DFT results

Ru(acac)2(CO)2 adsorbed on Ru(10-15), acac: acetylacetonate
functional: rev-vdW-DF2
remark: some starts fell apart, so it may be short-lived
maximum Ru-C bond length within the adsorbate: 2.12 Å